First-principles data

harmonic transition-state theory on rev-vdW-DF2 predicts that the reaction HCOOH* → CHOH* + O* on Mo(110) precovered with 6.2 O per nm² (1.12 nm² cell) (remark: this method missed its lab check on clean surfaces' barriers; the barrier may be too high, as the path starts above the reactants' lowest state) has a log10 k_fwd (s⁻¹) at 200 °C of 8.6, a log10 k_fwd (s⁻¹) at 300 °C of 9.4 and a log10 k_fwd (s⁻¹) at 400 °C of 10.0.
harmonic transition-state theory on r²SCAN+rVV10//rev-vdW-DF2 gives the reaction Sc(MeCp)3* + H* → Sc(MeCp)2* + MeCpH* on Sc/Si-terminated ScSi(010) (axes c < a < b) (MeCpH: 1-methylcyclopentadiene) (remark: the same calculation in rev-vdW-DF2 missed its lab check on barriers; an adsorbed state has a lower form, perhaps behind a barrier; the saddle is only one stage's, and another may be higher; DFT didn't follow the whole path) a log10 of the forward rate constant in s⁻¹ at 200 °C, per site at unit coverages of -0.1, a log10 of the forward rate constant in s⁻¹ at 300 °C, per site at unit coverages of 2.2 and a log10 of the forward rate constant in s⁻¹ at 400 °C, per site at unit coverages of 3.9.